Computed values

optB88-vdW predicts that Sb at the Nb position in NbMoS$_{4}$ (P$\bar{6}$m2, no. 187) (doped at 1 in 4, biaxially strained by +3% in the (0001) plane) (remark: doubtful: it includes the strain energy of another functional's geometry) has a substitution energy of 5.0 eV.

r²SCAN predicts that Sn at the In position in InGa$_{2}$AsSb$_{2}$ (I$\bar{4}$m2, no. 119) (1/5 substitution) (remark: doubtful) has a substitution energy of 0.6 eV.

SevenNet-l3i5 (machine-learned potential) predicts that Al at the Si position (site 2 of 3) in ordered Ge$_{1.5}$Si$_{1.5}$N$_{4}$ (Pm, no. 6) (1/6 substitution) has a substitution energy of 1.0 eV.

LDA gives I substituting for S (site 3 of 4) in GeSb2S4 (R3m) (1 in 16) (remark: doubtful: it includes the strain energy of another functional's geometry) a substitution energy of 1.1 eV.

PBE gives Si at the Bi position (site 2 of 2) in Bi$_{2}$RuFeO$_{6}$ (R3, no. 146) (1/6 substitution) (remark: not the ground state; doubtful) a substitution energy of -1.4 eV.

LDA predicts that substitutional As (site 2 of 2) in R8 silicon (1/32 substitution) (remark: doubtful: it includes the strain energy of another functional's geometry) has a substitution energy of 0.4 eV.

PBEsol predicts that Nb substituting for W (site 2 of 3) in WMoSi4 (P2) (1 in 6) has a substitution energy of -0.9 eV.

MACE-MPA-0 (machine-learned potential) gives Cd at the Au position in AuInTe$_{2}$ (R3m, no. 160) (1/7 substitution) a substitution energy of -0.3 eV.